Calculated properties

1T-PtS2, point defect Ta_Pt, 1/9 substitution / r²SCAN-L / net magnetic moment of the simulation cell (spin only) 1 μB / largest on-site spin moment 0.321 μB
AlBAs2 (P-4m2), C substituting for B, 1 in 8 / HSE06 / calculated widest band gap in the vicinity of the Fermi level 0.231 eV / calculated ε(lowest unoccupied) − ε(highest occupied) 0.000 eV
ZrSSe (P63mc), Te substituting for S, 1 in 8 / HSE06+D3(BJ) (remark: doubtful: it includes the strain energy of another functional's geometry) / substitution energy 1.42 eV
Ag2PdSn (P-6m2), (11-20) surface, 4.5 Å film / HSE06 (remark: doubtful) / N(E) within ~0.2 eV of EF 0.283 states/eV per atom
HfWSi (Pnma), In substituting for Si, 1 in 8 / HSE06 / substitution energy 2.72 eV
Hf2IrSi2(100) surface (Immm), 5.6 Å slab / PBEsol / N(E) within ~0.2 eV of EF 0.634 states/eV per atom
Nb2Co7(001) surface (C2/m), 17.5 Å slab / PBEsol / surface formation energy 2.78 J/m²
Ti3Rh4Au(10-10) surface (R-3m), 3.8 Å slab / HISS / E_vac − EF 4.13 eV
Mn3Si (Fm-3m) / r2SCAN (remark: doubtful) / density ρ 7.406 g/cm3 [observed: density = 6.71 g/cm³ (low temperature form, pycnometry)]
perovskite SmScO3(100) surface, 8.6 Å slab / PBEsol / surface formation energy 1.15 J/m²
Sr2Pt6BSb (R-3m), point defect P_B, 1/4 substitution / r2SCAN / N(E) within ~0.4 eV of EF 0.394 states/eV per atom
LaSb5O12 (R-3m), point defect Sm_La, 1/4 substitution / r2SCAN / net magnetic moment of the simulation cell (spin only) 5 μB / largest on-site spin moment 5.051 μB
α-ZrNCl, nanosheet, 1 layer thick / r²SCAN+D3(BJ) / valence band maximum below the vacuum level 6.76 eV
Ta2VO6 (C2/m) / rev-vdW-DF2+U+SOC / largest on-site spin moment 2.712 μB / largest single-atom μ_orb (magnitude) 0.052 μB
CrSeBr, point defect Sb_Se in a sheet, 1/12 substitution / PET-OMat-S (machine-learned potential) / substitution energy 1.88 eV
PdIn (P213) / r²SCAN-L / calculated electronic band gap 0.00 eV [observed: PdIn (B2, Pm-3m): band gap = 0 eV (a metal, no gap)]
YRh2Sn (P63/mmc) / PBEsol / N(E) within ~0.4 eV of EF 0.753 states/eV per atom
VCr2Pt8(001) surface (Immm), 11.5 Å slab / PBEsol / N(E) within ~0.2 eV of EF 0.955 states/eV per atom / spin polarization near the Fermi level 31.57 % / largest on-site spin moment 2.737 μB
Al6BAs7 (R3m), Si substituting for B, 1 in 4 / PBEsol (remark: doubtful: the moment doesn't fit the electron count, so bands are partly filled on this k-mesh) / net magnetic moment of the simulation cell (spin only) 0.556 μB / largest on-site spin moment 0.087 μB
Sr2Zr2Sb2OF2 (I4/mmm), neutral F interstitial, 36-atom cell, from the pure elements / r²SCAN+SOC (remark: doubtful: it includes the strain energy of another functional's geometry) / energy of formation -3.32 eV
Nb2VWC3 (R3m), neutral point defect v_Nb (3-fold site), 28-atom supercell, elemental reference states / r²SCAN+D3(BJ)-ATM+SOC (remark: doubtful: it includes the strain energy of another functional's geometry) / energy of formation 3.39 eV
Pt4NiCuAl9 (P1), neutral point defect V_Pt (site 4 of 4), 45-atom supercell, elemental reference states / r²SCAN+SOC (remark: doubtful: it includes the strain energy of another functional's geometry) / energy of formation 3.75 eV
AgAlClBr3 (P1) / PET-OMat-S (machine-learned potential) / volume 35.7 Å³/atom
BeZn3Te3S (R3m) / HSE06 / me* 0.26 m_0
WTiSi2C4 (P3m1) / r2SCAN / N(E) within ~0.4 eV of EF 0.260 states/eV per atom
HfZrTi2C2N2 (C2/m) / r2SCAN / density ρ 7.783 g/cm3 / nearest-neighbor distance averaged over all atoms 2.182 angstrom / length of lattice vector a 20.66 angstrom / lattice parameter b 3.163 angstrom / unit-cell edge length c 5.473 angstrom / conventional-cell β 95.05 degrees
Sn7Ge3Si4 (P1) / OFR2 / N(E) within ~0.4 eV of EF 0.174 states/eV per atom
Hf4ZrS5Se5 (Cm), sheet, 1 layer / r²SCAN+D3(BJ) (remark: doubtful) / electron affinity 4.99 eV
Pb2HfRuO6 (I4/m), (100) surface, 11.3 Å film / HSEsol (remark: doubtful: the cell may not be fully relaxed) / calculated electronic band gap 1.20 eV
Ba2SrWO6 (C2/m), (010) surface, 6.0 Å film / r²SCAN+D3(BJ)-ATM / calculated electronic band gap 2.90 eV
In3GaSe3S (Pmc21), nanosheet, 1 layer thick / HISS (remark: doubtful) / valence band maximum below the vacuum level 6.84 eV
YFeCo3B (P6/mmm), point defect C_B, 1/6 substitution / r2SCAN / N(E) within ~0.4 eV of EF 0.696 states/eV per atom / spin polarization near the Fermi level -46.40 % / net magnetic moment of the simulation cell (spin only) 31.35 μB / largest on-site spin moment 2.947 μB